crystal & space group & system & functional & result \\
\hline
orthorhombic Ag$_2$Cu$_2$LaLuZn$_6$ & Imm2, no. 44 & +1.6% equibiaxial strain in (010), other strain components zero & SOGGA11 & density of states within about 0.4 eV of the Fermi level 0.491 states/eV per atom \\
orthorhombic GeHfO$_8$Ti$_2$ & Cmmm, no. 65 & - & HSE & theoretical band gap 3.48 eV \\